DFT results

α-O₂Te, Au substituting for Te, 1 in every 8 substituted
functional: PBEsol
energy of substitution: 4.03 eV